loss of Br⁺ from gas-phase CF2Br2⁺ leaving neutral CF2Br / ωB97M-V//ωB97X-D3(BJ) (remark: not checked against measurements) / energy of dissociation at 0 K 3.84 eV
gas-phase dissociation W(O)Me⁺ → WO + CH3⁺ / ωB97M-V//ωB97X-D3(BJ) (remark: not checked against measurements; a ground state's spin is unsure) / energy of dissociation at 0 K 4.83 eV
gas-phase fragmentation of the rearranged NiHCl⁺ cation to NiH⁺ and atomic chlorine / ωB97M-V//ωB97X-D3(BJ) (remark: not checked against measurements) / energy of dissociation at 0 K 3.83 eV
gas-phase dissociation Hf(MeCp)2Me⁻ → Hf(MeCp)2 + CH3⁻ / ωB97M-V//ωB97X-D3(BJ) (remark: not checked against measurements; a ground state's spin is unsure) / energy of dissociation at 0 K 3.44 eV
the gas-phase dissociation ZrCp(OH)3⁺ → Zr(OH)3 + Cp⁺ / ωB97M-V//ωB97X-D3(BJ) (remark: not checked against measurements) / energy of dissociation at 0 K 4.06 eV
gas-phase dissociation HfEt(NMe2)⁻ → HfEt + NMe2⁻ / ωB97M-V//ωB97X-D3(BJ) (remark: not checked against measurements; more diffuse functions might bind the anion more) / energy of dissociation at 0 K 3.58 eV
the gas-phase dissociation Mo(EtCp)⁺ (rearranged) → Mo⁺ + EtCp / ωB97M-V//ωB97X-D3(BJ) (remark: not checked against measurements) / energy of dissociation at 0 K 3.68 eV
the gas-phase dissociation AcOMe⁻ (in loosely held pieces) → CH3CO + OCH3⁻, parent molecule: methyl acetate / ωB97M-V//ωB97X-D3(BJ) (remark: not checked against measurements; the ion is at best metastable) / energy of dissociation at 0 K 2.38 eV
loss of Cl⁺ from gas-phase NbCl5(OH2)⁺ leaving neutral NbCl4(OH2) / ωB97M-V//ωB97X-D3(BJ) (remark: not checked against measurements) / energy of dissociation at 0 K 5.95 eV
the gas-phase dissociation CoO(OH)⁻ → Co(OH) + O⁻ / ωB97M-V//ωB97X-D3(BJ) (remark: not checked against measurements; unsure, as CCSD(T) disagrees; spin-contaminated) / energy of dissociation at 0 K 5.12 eV
ScH⁺ → H⁺ + Sc (gas phase) / ωB97M-V//ωB97X-D3(BJ) (remark: not checked against measurements) / energy of dissociation at 0 K 9.51 eV
gas-phase dissociation BMe2(AsH3)⁻ (rearranged) → BMe2⁻ + AsH3 / ωB97M-V//ωB97X-D3(BJ) (remark: not checked against measurements) / energy of dissociation at 0 K 3.90 eV
the gas-phase dissociation Ni(MeCp)⁺ → Ni⁺ + MeCp / ωB97M-V//ωB97X-D3(BJ) (remark: not checked against measurements; unsure, as CCSD(T) disagrees; a ground state's spin is unsure) / energy of dissociation at 0 K 3.58 eV
Ga⁻ formation from gas-phase GaS⁻ by sulfur atom loss / ωB97M-V//ωB97X-D3(BJ) (remark: not checked against measurements; an atom's spin-orbit lowering may be too small) / energy of dissociation at 0 K 6.06 eV
the gas-phase dissociation AsH2Ph⁺ → AsH2 + Ph⁺ / ωB97M-V//ωB97X-D3(BJ) (remark: not checked against measurements) / energy of dissociation at 0 K 2.72 eV
gas-phase dissociation SnMe3(NHMe)⁺ → SnMe3 + NHMe⁺ (rearranged) / ωB97M-V//ωB97X-D3(BJ) (remark: not checked against measurements) / energy of dissociation at 0 K 1.46 eV
fragmentation of gaseous IrO4⁺ to IrO3⁺ and a neutral O atom / ωB97M-V//ωB97X-D3(BJ) (remark: not checked against measurements; unsure, as CCSD(T) disagrees) / energy of dissociation at 0 K 2.29 eV
the gas-phase dissociation Sn(OH)(dmap)⁻ (rearranged) → Sn(OH) + dmap⁻, dmap: 1-dimethylamino-2-propoxo / ωB97M-V//ωB97X-D3(BJ) (remark: not checked against measurements; the ion is at best metastable; a dipole-bound anion wouldn't show in this basis) / energy of dissociation at 0 K 2.36 eV
the gas-phase dissociation SiCl2(NCMe)⁺ → SiCl2 + MeCN⁺, NCMe: acetonitrile / ωB97M-V//ωB97X-D3(BJ) (remark: not checked against measurements) / energy of dissociation at 0 K 4.79 eV
the gas-phase dissociation SiCl3(NEt2)⁺ → SiCl3⁺ + NEt2 / ωB97M-V//ωB97X-D3(BJ) (remark: not checked against measurements) / energy of dissociation at 0 K 3.60 eV
gas-phase dissociation Ga(EtCp)Me⁺ → GaMe⁺ + EtCp / ωB97M-V//ωB97X-D3(BJ) (remark: not checked against measurements) / energy of dissociation at 0 K 3.77 eV
gas-phase dissociation BMeBr2⁺ → BMeBr + Br⁺ / ωB97M-V//ωB97X-D3(BJ) (remark: not checked against measurements) / energy of dissociation at 0 K 6.03 eV
gas-phase dissociation SnMe3(CF3)⁻ → SnMe3 + CF3⁻ / ωB97M-V//ωB97X-D3(BJ) (remark: not checked against measurements; the ion is at best metastable; a dipole-bound anion wouldn't show in this basis) / energy of dissociation at 0 K 1.19 eV
the gas-phase dissociation SnFBr3⁻ → SnBr3⁻ + F / ωB97M-V//ωB97X-D3(BJ) (remark: not checked against measurements) / energy of dissociation at 0 K 3.14 eV
gas-phase dissociation ReO(OMe)⁺ → ReO⁺ + OCH3 / ωB97M-V//ωB97X-D3(BJ) (remark: not checked against measurements; a ground state's spin is unsure) / energy of dissociation at 0 K 5.02 eV
loss of H⁺ from gas-phase CHFBr⁺ leaving neutral CFBr / ωB97M-V//ωB97X-D3(BJ) (remark: not checked against measurements) / energy of dissociation at 0 K 8.41 eV
gas-phase dissociation Sb(iPr)Cl2⁻ → Sb(iPr)Cl + Cl⁻ / ωB97M-V//ωB97X-D3(BJ) (remark: not checked against measurements) / energy of dissociation at 0 K 1.47 eV
gas-phase dissociation BEtCl2⁻ → BCl2⁻ + C2H5 / ωB97M-V//ωB97X-D3(BJ) (remark: not checked against measurements; the ion is at best metastable) / energy of dissociation at 0 K 3.00 eV
the gas-phase dissociation AsEt2⁻ → AsEt⁻ + C2H5 / ωB97M-V//ωB97X-D3(BJ) (remark: not checked against measurements) / energy of dissociation at 0 K 2.43 eV
gas-phase dissociation AlMe2(SiMe3)⁻ → AlMe2⁻ + SiMe3 / ωB97M-V//ωB97X-D3(BJ) (remark: not checked against measurements) / energy of dissociation at 0 K 2.29 eV
the gas-phase dissociation RuF(OH)⁺ → Ru(OH)⁺ + F / ωB97M-V//ωB97X-D3(BJ) (remark: not checked against measurements; a ground state's spin is unsure) / energy of dissociation at 0 K 3.26 eV
bond cleavage in gaseous CrH2⁻ yielding CrH⁻ and a neutral H atom / ωB97M-V//ωB97X-D3(BJ) (remark: not checked against measurements; a ground state's spin is unsure; spin-contaminated) / energy of dissociation at 0 K 2.98 eV